Task: estimate the GGA-PBEsol result for La5As4Sb (R-3m, No. 166).
Answer: density of states within about 0.2 eV of the Fermi level 0.169 states/eV per atom